First-principles data

With GGA-PBE, we obtain for an isolated sheet of tungsten disulphide a mean in-plane stiffness (2D Young's modulus) of 139.0 N/m.
Calculations on an isolated sheet of HfSSe with DFT-LDA yield a mean in-plane stiffness (2D Young's modulus) of 79.15 N/m.
With r²SCAN, we obtain for a sheet of ZrSeTe a mean in-plane stiffness (2D Young's modulus) of 61.32 N/m.
Calculations on an isolated sheet of WSeTe with PET-MAD-S 1.6 (machine-learned potential) yield a mean in-plane stiffness (2D Young's modulus) of 80.86 N/m.
Calculations on an isolated sheet of InGaTe2 with GGA-PBE yield a mean in-plane stiffness (2D Young's modulus) of 45.53 N/m.
With PBEsol+SOC, we obtain for an isolated sheet of gallium(II) telluride a mean in-plane stiffness (2D Young's modulus) of 57.81 N/m.
Calculations on an isolated sheet of tin(IV) selenide with GGA-PBEsol yield a mean in-plane stiffness (2D Young's modulus) of 60.64 N/m.
Calculations on an isolated sheet of ScSnSbS4 with DFT-LDA yield a mean in-plane stiffness (2D Young's modulus) of 101.9 N/m.